Simulation summary

compound & space group & case & functional & result \\
\hline
ZnCaSr$_4$ & P4/mmm, #123 & - & PET-OMAD-S (machine-learned potential) & c$_{44}$ 12.59 GPa; Voigt-Reuss-Hill Poisson ratio ν$_{VRH}$ 0.227; polycrystalline longitudinal elastic wave velocity v$_l$ 3.129 km s⁻¹; isotropic aggregate V$_S$ 1.861 km s⁻¹; Debye temperature Θ$_D$ from the average sound velocity 177.1 K \\
C$_2$H$_5$NO$_2$ & P2$_1$, #4 & at 4 GPa & mBEEF & calculated band gap E$_g$ 5.64 eV \\
TaAg$_3$S$_3$Te & R3m, #160 & - & MACE-MPA-0 (machine-learned potential) & Hill shear modulus 9.70 GPa; Hill-averaged Young's modulus 24.88 GPa; c$_{11}$ 38.26 GPa; c$_{12}$ 14.03 GPa; c$_{13}$ 13.56 GPa; c$_{33}$ 20.96 GPa \\
ordered AlAs$_{0.25}$Sb$_{0.75}$ & Pc, #7 & - & r²SCAN & direction-averaged hole mass m$_h$ (harmonic mean) 0.229 m0; relative energy vs. I$\bar{4}$2m ordering 4.329 meV atom⁻¹ \\